Simulation summary

three-step thermal ALD cycle Ru(cymene)(chd) → O3 → H2 depositing Ru on Ru(10-15), doses: 10 Pa for 2 s then 100 Pa for 10 s then 100 Pa for 10 s, with 5 s purges, chd: 1,3-cyclohexadiene, cymene: p-cymene by a mean-field microkinetic model on rev-vdW-DF2 (worse than guessing on published processes) (remark: this model missed its lab check; every site acts as a step edge in the model; the precursor already loosens a ligand as it lands; the model has no sink for the precursor's carbon, so any that stays limits growth; no sign that the precursor is stable; the precursor may go on decomposing, so the real window may end far lower; the film may be impure; by-products leave only because the model's crowding weakens their binding; the window has gaps; near this end, growth that counts as self-limited may still rise with the dose) => T_max of the ALD window (temperature scan from 50 to 400 °C) 400 °C
three-step thermal ALD of CoSi2 using CoCl2(TMEDA) followed by SiH4 and then H2 on the Co/Si-terminated (110) face of CoSi2, doses: 10 Pa for 2 s then 100 Pa for 10 s then 100 Pa for 10 s, with 5 s purges, tmeda: tetramethylethylenediamine by a mean-field microkinetic model on r²SCAN+rVV10//rev-vdW-DF2 (worse than guessing on published processes) (remark: this model missed its lab check; growth from the precursor alone may be false; the model has no sink for the precursor's carbon, so any that stays limits growth; no sign that the precursor is stable; some by-products' volatility is assumed; saturation is unsure, as dense layers rebuild the surface) => T_max of the ALD window (temperature scan from 50 to 400 °C) 400 °C